First-principles data

When K6Cd3O (space group C2/m, no. 12) is calculated with rev-vdW-DF2, the density of electronic states g(E) within roughly 0.2 eV on either side of the Fermi level is 0.512 states/eV per atom.